Crystal & Symmetry & System & Method & Remark & Result \\
\hline
SiGe (F-43m) with Bi on 6.25% of the Si sites (1.5×10²¹ cm⁻³) & - & ordered alloy, periodic array of neutral dopants, at the undoped r2SCAN lattice & r2SCAN & not checked against measurements; rough, as the carriers share unlike valleys & mean Δa/a$_{0}$ (free cell) 0.787 %; Δa/a per unit doping concentration 5.37 Å³; calculated bandgap shift caused solely by the dopants' lattice strain 0.036 eV \\
clean Ru(0001) surface & - & surface Ru atom (bonded to 9 Ru, and to Si of the adsorbate; level with the adsorbate-free surface's top heavy atom; one of 3 alike) beside reacted SiBr4 (split into BrSi (on Ru) and 3 × Br (on Ru)), surface coverage 0.99 nm⁻² & RPBE ΔSCF on r2SCAN+rVV10 geometries & its lab check passed, but had no case like this; other products may be lower & Ru 3d5/2 core-electron binding energy (CEBE) from E$_{F}$ on a scale anchored to one measured line 279.62 eV; XPS chemical shift of Ru 3d5/2 from the substrate component -0.38 eV \\
gas-phase dissociation GaMe2(NMe3) → GaMe(NMe3) + CH3 & - & - & ωB97M-V//ωB97X-D3(BJ) & not checked against measurements & BDE at 0 K 1.64 eV \\
a free-standing (100) film of 3 cation layers cut from rutile (P42/mnm) SnO2 & - & bare & r2SCAN+rVV10 & not checked against measurements & surface energy σ (mean of both faces) 1.7 J m-2; formation energy from the bulk rutile polymorph (P42/mnm) 1057.1 meV per cation; absolute electrostatic potential energy difference between the vacuum regions on either side of the slab 0.00 eV \\
borophosphosilicate glass (BPSG) with 3 B and 2 P atoms per 14 Si atoms (Si$_{28}$B$_{6}$P$_{4}$O$_{75}$ cell) & - & one He atom, in the ring of 5 Si, 1 B, 1 P and 7 O atoms forming one cell's bottleneck, centered 2.16 Å from the closest atom of the undeformed glass, with a closest contact of 2.31 Å between He and O & rev-vdW-DF2 on r2SCAN+rVV10 geometries & not checked against measurements; the glass is a bond-switching model & energy barrier for permeation from the gas phase to the highest saddle point on the most favourable path through the glass 0.21 eV; diffusion activation energy E$_{D}$ (maximum along the most favourable pathway through the glass, measured from the most stable site) 0.26 eV \\
osmium & P6$_{3}$/mmc, No. 194 & migration of the hydrogen interstitial, highest TS for [001] diffusion, H–Os coordination number 3 & r2SCAN & - & d$_{min}$(H-Os) 1.69 Å; shortest distance from H to any Os site of the undistorted host lattice 1.58 Å; hydrogen hopping distance 2.16 Å \\
the aqueous equilibrium [SnCl(OH)5]²⁻ + Cl⁻ + H⁺ ⇌ [SnCl2(OH)4]²⁻ + H2O & - & - & LC-ωPBE-D3(BJ)/SMD//B3LYP-D4 with no outer waters and a literature proton hydration energy & not checked against measurements, and ωB97M-V/SMD's mean absolute error on binding constants is 8.1 log units & log10 equilibrium constant (25 °C) 15.1 \\
reaction Al(C2H5)(Cp)* → Al(Cp)* + C2H5* on Al-terminated Al3Ta(110) & - & - & harmonic transition-state theory on RPBE//rev-vdW-DF2 & no saddle was found on the path & log₁₀ of the forward rate constant k$_{f}$ (s⁻¹) at 200 °C 11.4; log₁₀ of the forward rate constant k$_{f}$ (s⁻¹) at 300 °C 11.8; log₁₀ of the forward rate constant k$_{f}$ (s⁻¹) at 400 °C 12.0; lg(k$_{rev}$/s⁻¹) at 300 °C, site-normalised, unit coverages 11.5 \\